Simulation summary

compound; system; functional; remark; result
adsorbed HCOO on Mo(321) with preadsorbed Br at 6.3 atoms/nm²; lateral cell area: 1.11 nm²; RPBE//rev-vdW-DF2; the same calculation in rev-vdW-DF2 missed its lab check on clean surfaces; "E_form (ref. H2O(g), CH4(g), H2(g)) 1.81 eV; change in adsorption energy relative to the clean surface (positive = weaker binding) 1.53 eV"
CH2C(O)CHC(CH)O adsorbed on Rh(100); -; RPBE//rev-vdW-DF2; the same calculation in rev-vdW-DF2 missed its lab check; E_form (ref. CH4(g), H2O(g), H2(g)) 7.28 eV
an Al vacancy near the interface of SiO2 on the polar faces of Al0.25Ga0.75N; 3.1 Å into the Al0.25Ga0.75N from interface 1, the metal face, (0001), of Al0.25Ga0.75N against SiO2, at a site bonded to 4 N, Fermi level at the VBM of Al0.25Ga0.75N, against fcc Al; r²SCAN; "one site in one model; not checked against measurements"; "E_form(q = 0) 8.79 eV; E_form(q = -1) 9.58 eV"
substitutional Nb on an Hf site near the amorphous HfO2/amorphous InGaZn4O7 interface; 0.8 Å into the amorphous HfO2 from interface 1, at a site bonded to 5 O, Fermi level at the VBM of amorphous InGaZn4O7, against bcc Nb and hcp Hf; HISS; "one site in one model; includes a wider rearrangement of the stack; a hybrid's energy for a metal is a doubtful reference; not checked against measurements"; E_form(q = +1) -1.84 eV
H interstitial near the interface of pseudomorphic Al0.5Ga0.5N with GaN(0001); 5.3 Å into the GaN from interface 1, the Ga face, (0001), of GaN against Al0.5Ga0.5N, bonded to 1 N at charge +1, bonded to 3 Ga at charge -1, Fermi level at the VBM of GaN, against H2 molecules; r²SCAN; "one site in one model; its depth differs with its charge; not checked against measurements"; E_form(q = +1) -0.16 eV
oxygen interstitial (O_i) in amorphous Ga-Zn oxide with Ga:Zn = 5:1; where the defect of charge 0 is a peroxide species, first O coordinated to Ga at 1.98 Å and Zn at 2.02 Å, second to Ga at 1.89 Å and Zn at 2.06 Å, EF at the bottom of the conduction band, with respect to 1/2 O2; HISS; "a learned potential made the glass; not checked against measurements, and a related check on crystals missed; one site in one model; includes a lasting rearrangement of the glass"; E_form, charge state 0 0.67 eV
V_O near the orthorhombic Hf0.5Zr0.5O2(100)/amorphous Al2O3 interface; 1.0 Å into the amorphous Al2O3 from interface 2, at a site bonded to 2 Al + 1 Zr, Fermi level at the VBM of orthorhombic Hf0.5Zr0.5O2, against O2 molecules; HSE; "one site in one model; a lower structure may be missing; not checked against measurements"; E_form(q = +2) -0.80 eV
CH2C(CH2)N adsorbed on Al-terminated NiAl(100); -; optB88-vdW//rev-vdW-DF2; the same calculation in rev-vdW-DF2 missed its lab check; E_form (ref. CH4(g), NH3(g), H2(g)) 0.49 eV
CN adsorbed on Al/Co-terminated CoAl(110) precovered with 3.3 I per nm²; 0.91 nm² cell; r2SCAN+rVV10//rev-vdW-DF2; "the same calculation in rev-vdW-DF2 missed its lab check on clean surfaces; the slab's lower magnetic state isn't used"; "E_form (ref. CH4(g), NH3(g), H2(g)) 1.50 eV; change in adsorption energy relative to the clean surface (positive = weaker binding) -0.23 eV"
In on Al's site near the interface of amorphous Al2O3 on bixbyite In2O3(001); 5.7 Å into the amorphous Al2O3 from interface 1, at a site bonded to 6 O, Fermi level at the VBM of bixbyite In2O3, against tetragonal In and fcc Al; HSE; "one site in one model; a hybrid's energy for a metal is a doubtful reference; not checked against measurements"; E_form(q = 0) 5.17 eV
O interstitial close to the Si(001)/Al2O3 interface; 0.7 Å into the Si from interface 2, the lower (001) face of Si against Al2O3, bonded to 2 Si at charge 0, Fermi level at the VBM of Si, against O2 molecules; r²SCAN; "one site in one model; not checked against measurements"; E_form(q = 0) -4.00 eV
CHCHN on Al-terminated Ni2Al3(10-11); -; rev-vdW-DF2; this method missed its lab check; E_form (ref. CH4(g), NH3(g), H2(g)) 1.43 eV
CHCHCC on η2-CuAl(001), Al/Cu termination, axes chosen so that b < c < a; -; r2SCAN+rVV10//rev-vdW-DF2; the same calculation in rev-vdW-DF2 missed its lab check; ΔE_form (ref. CH4(g) and H2(g)) 6.85 eV
Pt(CH3)Cp adsorbed on Pt(111); -; optB88-vdW//rev-vdW-DF2; "the same calculation in rev-vdW-DF2 missed its lab check; an adsorbate's ring lies on the surface, and has nearly left its metal"; formation energy relative to Pt(s), CH4(g) and H2(g) 5.29 eV
HCO on Ir(111) with 1.9 hfac nm⁻² preadsorbed; 1.61 nm² cell, hfac: hexafluoroacetylacetonate; r2SCAN+rVV10//rev-vdW-DF2; the same calculation in rev-vdW-DF2 missed its lab check on clean surfaces; E_form (ref. CH4(g), H2O(g), H2(g)) 1.25 eV
an interstitial N2 molecule in amorphous Ga-Zn oxide (Ga:Zn = 2:1); at a site beside a void where it rests at charge 0 as an N2 molecule, with N bonded to no metal, and N bonded to no metal, Fermi level at the conduction band minimum, against N2 gas; HISS; "a learned potential made the glass; not checked against measurements; without dispersion; one site in one model"; E_form, charge state 0 0.88 eV
interstitial O in amorphous Ga-Zn oxide (Ga:Zn = 1:1); at a site where it rests at charge 0 as a peroxide ion, with O bonded to Ga at 1.92 Å, Ga at 1.93 Å, and O bonded to Zn at 2.04 Å, Zn at 2.13 Å, Fermi level at the conduction band minimum, against ½O2; HISS; "a learned potential made the glass; not checked against measurements, and a related check on crystals missed; one site in one model; may include the glass's own relaxation"; E_form, charge state 0 1.09 eV
NH adsorbed on Ru/Si-terminated CsCl-type RuSi(110) precovered with 14.4 Si per nm²; 0.97 nm² cell; rev-vdW-DF2; this method missed its lab check on clean surfaces; "ΔE_form (ref. NH3(g) and H2(g)) -0.64 eV; change in adsorption energy relative to the clean surface (positive = weaker binding) -0.53 eV"
oxygen vacancy (V_O) in amorphous indium aluminum oxide with In:Al = 2:1; averaged over sites, EF = CBM, ½O2 reference; HSE; "a learned potential made the glass; not checked against measurements; some of its traps are shallow in r2SCAN, and may ionise in a larger cell"; E_form, charge state 0 3.64 eV
CH3CH(CH3)N on the Co/Si-terminated (110) surface of CoSi2; -; r2SCAN+rVV10//rev-vdW-DF2; the same calculation in rev-vdW-DF2 missed its lab check; E_form (ref. CH4(g), NH3(g), H2(g)) 1.21 eV
SiH2CH3 adsorbed on Si-terminated MnP-type RhSi(011) (axes b < a < c) precovered with 4.4 PF3 per nm²; lateral cell area: 1.58 nm²; r2SCAN+rVV10//rev-vdW-DF2; the same calculation in rev-vdW-DF2 missed its lab check on clean surfaces; "E_form (ref. CH4(g), SiH4(g), H2(g)) -0.44 eV; change in adsorption energy relative to the clean surface (positive = weaker binding) 0.70 eV"
O atom in an interstitial position near the boundary between orthorhombic HfO2(100) and amorphous SiO2; 1.2 Å into the amorphous SiO2 from interface 1, bonded to 2 O at charge +2, bonded to 1 Hf + 1 Si at charge -2, Fermi level at the VBM of orthorhombic HfO2, against O2 molecules; HISS; "one site in one model; not converged with the cell's size; not checked against measurements"; E_form(q = -2) 7.13 eV
near-interfacial V_N in an amorphous Al2O3/Si3N4 bilayer, both layers amorphous; depth 5.2 Å from interface 2 into amorphous Si3N4, site bonded to 3 Si, EF at VBM(a-Si3N4), relative to gas-phase N2 molecules; HSE; "one site in one model; not checked against measurements"; "E_form(q = +2) 2.05 eV; E_form(q = +1) 2.33 eV; E_form(q = 0) 4.83 eV; E_form(q = -1) 6.97 eV; E_form(q = -2) 10.23 eV"
interstitial O near the interface of amorphous ZrO2 on amorphous Al2O3; 0.9 Å into the amorphous Al2O3 from interface 1, bonded to 2 Al + 1 Zr at charge +2, bonded to 3 Al at charge -2, Fermi level at the VBM of amorphous ZrO2, against O2 molecules; r²SCAN; "one site in one model; not converged with the cell's size; its depth differs with its charge; not checked against measurements"; E_form(q = -2) 3.14 eV
extra O atom at an interstitial site near the amorphous HfO2/amorphous InGaZnO4 interface; 6.9 Å into the amorphous InGaZnO4 from interface 2, bonded to 1 In + 1 O + 1 Zn at charge 0, bonded to 1 Ga + 3 Zn at charge -2, Fermi level at the VBM of amorphous InGaZnO4, against O2 molecules; HSE; "one site in one model; not checked against measurements"; E_form(q = 0) 0.98 eV
vacant Si site near the boundary between Si4O5N2 and a Si(001) substrate; at a depth of 2.1 Å in the Si from interface 1, site bound to 4 Si, Fermi energy at the Si valence band edge, Si as reference state; HSE; "one site in one model; not checked against measurements"; "E_form(q = +2) 3.50 eV; E_form(q = +1) 3.35 eV; E_form(q = -1) 4.55 eV; E_form(q = -2) 6.00 eV"
(O2)_i in a-InZnO (In:Zn = 1:5); at a site beside a void where it rests at charge 0 as a triplet O2 molecule, O–Zn bonds of 2.26 Å and 2.24 Å, Fermi level at the conduction band minimum, against O2 gas; r²SCAN; "a learned potential made the glass; not checked against measurements, and a related check on crystals missed; without dispersion; one site in one model"; E_form, charge state -1 0.10 eV
CH on Al3Ti(110) with Al termination and an N precoverage of 10.7 per nm²; lateral cell area: 1.4 nm²; optB88-vdW//rev-vdW-DF2; "the same calculation in rev-vdW-DF2 missed its lab check on clean surfaces; the surface itself rearranges; the layer rearranges into a higher form than its reference, and a lower one may exist"; "ΔE_form (ref. CH4(g) and H2(g)) 0.94 eV; change in adsorption energy relative to the clean surface (positive = weaker binding) -0.23 eV"
IrCl adsorbed on Al/Ir-terminated IrAl(110) precovered with 3.9 I per nm²; 1.02 nm² cell; RPBE//rev-vdW-DF2; the same calculation in rev-vdW-DF2 missed its lab check on clean surfaces; "formation energy relative to Ir(s), HCl(g) and H2(g) 0.96 eV; change in adsorption energy relative to the clean surface (positive = weaker binding) 0.75 eV"
CH3CHI adsorbed on the (0001) surface of ruthenium precovered with 1.3 dmbd per nm²; 1.59 nm² cell, dmbd: 2,3-dimethylbutadiene; r2SCAN+rVV10//rev-vdW-DF2; the same calculation in rev-vdW-DF2 missed its lab check on clean surfaces; E_form (ref. CH4(g), HI(g), H2(g)) 2.10 eV
extra H atom at an interstitial site near the amorphous La2O3/amorphous SiO2 interface; interface 1, 2.8 Å into a-La2O3, bonds to 1 La + 1 O (q = +1) and to 4 La (q = -1), Fermi energy at the top of the a-La2O3 valence band, relative to H2 molecules; HSE; "one site in one model; not checked against measurements"; E_form(q = +1) -3.16 eV
Zr(cyclo[C(CH2)CHCHCHCH])(MeCp) adsorbed on Al-terminated D023-ZrAl3(110); -; optB88-vdW//rev-vdW-DF2; the same calculation in rev-vdW-DF2 missed its lab check; formation energy relative to Zr(s), CH4(g) and H2(g) 10.21 eV